Computed values

We ran MACE-MPA-0+D3(BJ) (machine-learned potential) on the point defect v_S⁰ in trigonal ordered MoS₀.₅Se₁.₅ (space group P3̄m1) (pure-element reservoirs, 36-atom supercell) and found that its formation energy is 3.17 eV. When a neutral Nb vacancy in Cu3NbSe2S2 (space group Cmm2) (32-atom cell, from the pure elements) is calculated with PET-OMat-S (machine-learned potential), the formation energy is 5.36 eV. When the point defect v_O⁰ (site 13 of 14) in monoclinic silicon(IV) oxide (SiO₂) (space group Cm) (supercell size: 36 atoms, chemical potential limit: O-rich) is calculated with SevenNet-l3i5+D3(BJ) (machine-learned potential), the formation energy is 5.54 eV. We ran PBE on the point defect v_N⁰ (site 3 of 6) in trigonal In₅GaN₆ (space group P3m1) (pure-element reservoirs, 36-atom supercell) and found that its formation energy is 1.27 eV. When the point defect v_Zr⁰ (site 3 of 3) in monoclinic HfZr₃NbN₅ (space group Cm) (pure-element reservoirs, 30-atom supercell) is calculated with LAK (remark: doubtful: it includes the strain energy of another functional's geometry), the formation energy is 1.35 eV. When a neutral Nb vacancy in NbP (space group I41md) (36-atom cell, P-rich) is calculated with PET-MAD-S 1.6 (machine-learned potential), the formation energy is 1.07 eV. We ran PBEsol on the point defect Hᵢ⁰ in trigonal ordered ZnS₀.₅Te₀.₅ (space group P3m1) (pure-element reservoirs, 36-atom supercell) (remark: doubtful) and found that its formation energy is 1.42 eV. When the point defect v_Au⁰ in rhombohedral PtAuIn₄ (space group R3̄m) (pure-element reservoirs, 24-atom supercell) is calculated with LDA (remark: doubtful: it includes the strain energy of another functional's geometry), the formation energy is 1.52 eV. When the point defect v_Zn⁰ (site 1 of 3) in trigonal ordered Mg₀.₅Zn₀.₅O (space group P3m1) (pure-element reservoirs, 48-atom supercell) is calculated with optB88-vdW (remark: doubtful: it includes the strain energy of another functional's geometry), the formation energy is 5.18 eV. We ran optB88-vdW on a neutral O vacancy (next to 1 Ta and 2 Y) in YTaO4 (space group I-4m2) (30-atom cell, from the pure elements) (remark: doubtful: it includes the strain energy of another functional's geometry) and found that its formation energy is 6.89 eV. When a neutral Ti-on-Si antisite (site 2 of 2) in TiSiC2 (space group P3m1) (under -1.5% of biaxial strain in the (0001) plane (on the ordered crystal's own axes), 32-atom cell, from the pure elements) is calculated with PBEsol, the formation energy is 0.65 eV. We ran r2SCAN+D4 on the point defect v_Se⁰ (next to 6 Sb) in monoclinic BiSb₃Se₃Te₃ (space group Cm) (pure-element reservoirs, 30-atom supercell) (remark: doubtful: it includes the strain energy of another functional's geometry) and found that its formation energy is 1.95 eV. We ran PET-OMat-S (machine-learned potential) on the point defect Hᵢ⁰ in cubic elemental iron (Fe) (space group Fm3̄m) (pure-element reservoirs, 27-atom supercell) and found that its formation energy is 0.17 eV. We ran WC on the point defect Mgᵢ⁰ in tetragonal ordered MgSn₀.₅Si₀.₅N₂ (space group I4̄) (pure-element reservoirs, 32-atom supercell) (remark: doubtful: it includes the strain energy of another functional's geometry) and found that its formation energy is 4.68 eV. When a neutral O vacancy (site 3 of 6) in MgZn2O3 (space group P3m1) (36-atom cell, from the pure elements) is calculated with revPBE (remark: doubtful: it includes the strain energy of another functional's geometry), the formation energy is 3.97 eV. When the point defect v_Te⁰ (site 1 of 3) in monoclinic ordered Bi₂Se₁.₅Te₁.₅ (space group Cm) (pure-element reservoirs, 30-atom supercell) is calculated with r2SCAN+D3(BJ), the formation energy is 1.80 eV. We ran revPBE on a neutral Ti-on-W antisite in TiWAl6 (space group P4/mmm) (32-atom cell, from the pure elements) (remark: doubtful: it includes the strain energy of another functional's geometry) and found that its formation energy is -1.24 eV. When a neutral Cl vacancy in ZrPCl (space group P3m1) (under +2.4% of biaxial strain in the (0001) plane, 27-atom cell, from the pure elements) is calculated with r2SCAN+D3(BJ)-ATM, the formation energy is 4.19 eV. When a neutral O interstitial in In3GaP4 (space group P-43m) (32-atom cell, from the pure elements) is calculated with r²SCAN, the formation energy is -1.58 eV. When a neutral Ga-on-In antisite (site 2 of 2) in InGaAlAs3 (space group Pmm2) (24-atom cell, from the pure elements) is calculated with LDA, the formation energy is -0.12 eV. We ran MACE-MPA-0 (machine-learned potential) on the point defect v_O⁰ (site 1 of 4) in monoclinic LuScSi₂O₇ (space group C2) (pure-element reservoirs, 33-atom supercell) and found that its formation energy is 6.27 eV. We ran PBE on the point defect C_N⁰ (next to 3 Nb and 3 W) in trigonal NbW₂CN₂ (space group P3m1) (pure-element reservoirs, 24-atom supercell) and found that its formation energy is 0.16 eV. We ran PBEsol on the point defect Si_C⁰ (site 6 of 6) in trigonal PbSiC₂ (space group P3m1) (pure-element reservoirs, 36-atom supercell) and found that its formation energy is 0.96 eV. We ran LAK on a neutral H interstitial in Ge3Si7 (space group P1) (30-atom cell, Ge-rich) (remark: doubtful: it includes the strain energy of another functional's geometry) and found that its formation energy is 1.76 eV. We ran LAK on the point defect Liᵢ⁰ in B1 yttrium(III) nitride (supercell size: 32 atoms, chemical potential limit: Y-rich) (remark: doubtful: it includes the strain energy of another functional's geometry) and found that its formation energy is 2.56 eV. We ran PBE on the point defect Liᵢ⁰ in cubic ordered Mg₀.₅Zn₀.₅Al₂O₄ (space group F4̄3m) (pure-element reservoirs, 28-atom supercell) (remark: doubtful: it includes the strain energy of another functional's geometry) and found that its formation energy is 3.62 eV. We ran r²SCAN on the point defect v_Si⁰ in tetragonal ordered HfSn₀.₅Si₀.₅O₄ (space group I4̄m2) (pure-element reservoirs, 48-atom supercell) (remark: doubtful: it includes the strain energy of another functional's geometry) and found that its formation energy is 13.94 eV. We ran PBEsol on the point defect v_Ge⁰ (next to 2 Ge and 2 Si) in tetragonal ordered Si₀.₅Ge₀.₅ (space group I4̄m2) (supercell size: 30 atoms, chemical potential limit: Si-rich) and found that its formation energy is 2.95 eV. We ran PBEsol on the point defect v_Mg⁰ in cubic Mg₃Sb₂P₄ (space group P4̄3m) (pure-element reservoirs, 36-atom supercell) and found that its formation energy is 2.09 eV. We ran MS2 on the point defect v_Si⁰ (site 2 of 2) in 6R-calcium disilicide (space group R3̄m) (supercell size: 24 atoms, chemical potential limit: Si-rich) (remark: doubtful: it includes the strain energy of another functional's geometry) and found that its formation energy is 2.55 eV. When the point defect v_Hf⁰ (site 2 of 2) in trigonal ordered HfTa₀.₅Nb₀.₅N₂ (space group P3m1) (pure-element reservoirs, 32-atom supercell) is calculated with PET-OMat-S (machine-learned potential), the formation energy is 2.40 eV. We ran LDA on the point defect v_Al⁰ (site 1 of 3) in rhombohedral ZnAl₆ (space group R3̄m) (supercell size: 28 atoms, chemical potential limit: Al-rich) (remark: doubtful: it includes the strain energy of another functional's geometry) and found that its formation energy is 0.95 eV.